DFT results

## BaP₂ (barium phosphide) (space group I4₁/amd)
AM05 results
remark: doubtful
average DOS within approximately ±0.2 eV of the Fermi level: 0.317 states/eV per atom

## ZrNiCuAl intermetallic (space group F4̄3m), +0.75% biaxial strain in the (001) plane
rev-vdW-DF2 results
average DOS within approximately ±0.2 eV of the Fermi level: 0.454 states/eV per atom
average band velocity magnitude at E_F: 3.725 10⁵ m/s
strain energy E_s: 0.705 meV/atom
mean in-plane stress (negative in compression): 1.159 GPa

## Si₃C (space group Pmn2₁), -1.5% biaxial strain in the (100) plane, other dimensions held
MS-B86bl results
average DOS within approximately ±0.2 eV of the Fermi level: 0.057 states/eV per atom
strain energy E_s: 8.079 meV/atom
mean in-plane stress (negative in compression): -5.870 GPa

## CuSnBiTe (copper tin bismuth telluride) (space group R3m)
LAK results
average DOS within approximately ±0.2 eV of the Fermi level: 0.093 states/eV per atom

## Bi2Te3-type In2Te3 (space group R-3m), -1.2% uniaxial strain along [0001]
r²SCAN-L results
average DOS within approximately ±0.2 eV of the Fermi level: 0.240 states/eV per atom

## TiW3 (space group Immm)
r²SCAN results
average DOS within approximately ±0.2 eV of the Fermi level: 0.720 states/eV per atom
average band velocity magnitude at E_F: 4.468 10⁵ m/s

## TiNiCuAl intermetallic (space group F4̄3m), +0.5% biaxial strain in the (001) plane
SCAN+rVV10 results
average DOS within approximately ±0.2 eV of the Fermi level: 0.479 states/eV per atom
average band velocity magnitude at E_F: 3.445 10⁵ m/s
strain energy E_s: 0.357 meV/atom
mean in-plane stress (negative in compression): 0.900 GPa

## BaSi₂ (barium silicide) (space group P6/mmm), -1% uniaxial strain along [11-20]
r²SCAN results
average DOS within approximately ±0.2 eV of the Fermi level: 0.581 states/eV per atom
average band velocity magnitude at E_F: 5.868 10⁵ m/s
strain energy E_s: 0.276 meV/atom
uniaxial tensile stress (negative in compression): -0.411 GPa

## Ta₂WNb₂C₅ (tantalum tungsten niobium carbide) (space group P3m1)
optPBE-vdW results
average DOS within approximately ±0.2 eV of the Fermi level: 0.689 states/eV per atom

## HfWPtS₆ (hafnium tungsten platinum sulfide) (space group P3m1)
rVV10 results
average DOS within approximately ±0.2 eV of the Fermi level: 0.207 states/eV per atom
arithmetic mean of the Voigt and Reuss shear moduli: 30.07 GPa
modulus of elasticity (Hill average): 74.23 GPa
elastic modulus C11: 152.9 GPa
elastic modulus C12: 36.04 GPa
elastic modulus C13: 18.33 GPa

## BaNiSn₃ intermetallic (space group I4mm), -1% biaxial strain in the (001) plane
GGA-PBEsol results
average DOS within approximately ±0.2 eV of the Fermi level: 0.346 states/eV per atom
strain energy E_s: 1.929 meV/atom
mean in-plane stress (negative in compression): -1.309 GPa

## Rh2Co3Ni (space group C2/m), -1% uniaxial strain along [001]
GGA-PBEsol results
average DOS within approximately ±0.2 eV of the Fermi level: 1.337 states/eV per atom
near-E_F spin polarization: -17.17 %
largest local magnetic moment (spin contribution): 1.813 μB
strain energy E_s: 0.688 meV/atom
uniaxial tensile stress (negative in compression): -1.996 GPa

## PdNi4Zn5 (space group P4/mmm)
DFT-LDA results
average DOS within approximately ±0.2 eV of the Fermi level: 0.386 states/eV per atom

## NbZr2TiN2 (space group Amm2), on the lattice of HfZr2TiN2
LAK results
average DOS within approximately ±0.2 eV of the Fermi level: 0.424 states/eV per atom

## W₂TaMo₃ intermetallic (space group P2/m)
DFT-LDA results
average DOS within approximately ±0.2 eV of the Fermi level: 0.437 states/eV per atom

## MgTiAg₄ intermetallic (space group Cmmm)
r²SCAN+SOC results
average DOS within approximately ±0.2 eV of the Fermi level: 0.438 states/eV per atom